Calculated properties

compound; symmetry; case; functional; remark; result
WRu3; I4/mmm; -; MACE-MPA-0 (machine-learned potential); -; "C44 196.3 GPa; ν (Hill average) 0.277; polycrystalline longitudinal sound velocity 6.200 km s⁻¹; transverse sound velocity v_t of the polycrystalline aggregate 3.441 km s⁻¹; Debye temperature Θ_D from the average sound velocity 467.3 K"
Cu3AgBr2Cl6; Cm; -; r2SCAN+D3(BJ); -; largest single-site spin moment (m_max) 0.548 μ_B
LaZnSn; P63/mmc; -; r²SCAN; -; "cell length a 4.580 Å; unit-cell parameter c 17.37 Å"
Mg3CdSe4; P-43m; Cu-on-Cd substitution (Cu_Cd), substitution level 1/8; r2SCAN+rVV10; -; "total magnetic moment per cell 1 μ_B; largest single-site spin moment (m_max) 0.385 μ_B"
(100)-oriented Pt4Pd3Sb surface; I4/mmm; slab thickness = 6.0 Å; HSE12s; doubtful: it includes the strain energy of another functional's geometry; surface energy γ 1.52 J m-2
Heusler TiCo2Al; Fm-3m; Ge substituting for Al, 1 in 8; r²SCAN; -; "density of electronic states g(E) within roughly 0.4 eV on either side of the Fermi level 0.333 states/eV per atom; spin polarisation in the vicinity of the Fermi level 86.09 %; total magnetic moment per cell 9 μ_B; largest single-site spin moment (m_max) 0.913 μ_B"
Li2AgAsSe4; I-42m; -; PET-MAD-S 1.6 (machine-learned potential); -; volume 24.2 Å³ per atom
BaCu3S3; Pm-3n; -; r²SCAN; -; density of electronic states g(E) within roughly 0.4 eV on either side of the Fermi level 0.313 states/eV per atom